First-principles data

Calculations on gaseous CHClCCl with ωB97M-V//ωB97X-D3(BJ) (remark: not checked against measurements) yield an ionization energy (adiabatic) of 8.53 eV.
With PBE0-D3(BJ)//ωB97X-D3(BJ), we obtain for gaseous SnCl3(OSiH3) (name: trichloro(siloxo)tin) (remark: not checked against measurements; the ion is at best metastable) an ionization energy (adiabatic) of 10.34 eV.
Calculations on gaseous ZnMe(CH2Ph) (name: (benzyl)(methyl)zinc) with PBE0-D3(BJ)//ωB97X-D3(BJ) (remark: not checked against measurements) yield an ionization energy (adiabatic) of 7.46 eV.
With CCSD(T)//ωB97X-D3(BJ), we obtain for gaseous AlCl2(NMe2) (name: dichloro(dimethylamido)aluminium) (remark: not checked against measurements) an ionization energy (adiabatic) of 8.52 eV, an electron affinity (adiabatic) of 0.67 eV and a VDE of the anion of 1.76 eV.
With CCSD(T)//ωB97X-D3(BJ), we obtain for gaseous GeH3I (name: iodogermane) (remark: not checked against measurements) an ionization energy (adiabatic) of 9.30 eV and an electron affinity (adiabatic) of 0.62 eV.
Calculations on gaseous MoCl5 (name: molybdenum pentachloride) with ωB97M-V//ωB97X-D3(BJ) (remark: not checked against measurements) yield an ionization energy (adiabatic) of 9.47 eV, an EA (vertical) of 3.99 eV, an electron affinity (adiabatic) of 4.39 eV and a VDE of the anion of 4.55 eV.
With ωB97M-V//ωB97X-D3(BJ), we obtain for gaseous AlH2(C2H4) (name: (ethylene)dihydridoaluminium) (remark: not checked against measurements) an ionization energy (adiabatic) of 6.75 eV.
With ωB97M-V//ωB97X-D3(BJ), we obtain for gaseous GeF3I (name: trifluoroiodogermane) (remark: not checked against measurements) an ionization energy (adiabatic) of 10.58 eV and an electron affinity (adiabatic) of 2.12 eV.
With ωB97M-V//ωB97X-D3(BJ), we obtain for gaseous CH3C(NH)NC(CH3)3 (remark: not checked against measurements) an adiabatic ionisation energy to the rearranged cation of 5.22 eV.
Calculations on gaseous AlFBr (name: bromofluoroaluminium) with CCSD(T)//ωB97X-D3(BJ) yield an ionization energy (adiabatic) of 8.01 eV.
Calculations on gaseous Et2S (name: diethyl sulfide) with r²SCAN-D4//ωB97X-D3(BJ) yield an ionization energy (adiabatic) of 8.10 eV.
With ωB97M-V//ωB97X-D3(BJ), we obtain for gaseous FeBr2(CO) (name: dibromo(carbonyl)iron) (remark: not checked against measurements) an ionization energy (adiabatic) of 9.43 eV, an electron affinity (adiabatic) of 2.45 eV and a VDE of the anion of 3.16 eV.